| Compound | Space group | Case | Functional | Nearest-neighbour distance dNN of Be (neighbour: F), charge +3 [angstrom] | Displacement of Be from the lattice site in charge state +3 [angstrom] | Nearest-neighbour distance dNN of Be (neighbour: O), charge +1 [angstrom] | Displacement of Be from the lattice site in charge state +1 [angstrom] | Nearest-neighbour distance dNN of Be (neighbour: O), charge -1 [angstrom] | Displacement of Be from the lattice site in charge state -1 [angstrom] |
|---|---|---|---|---|---|---|---|---|---|
| rhombohedral YOF | R-3m | Be on Y's site | r²SCAN | 1.59 | 1.08 | 1.60 | 0.79 | 1.61 | 1.03 |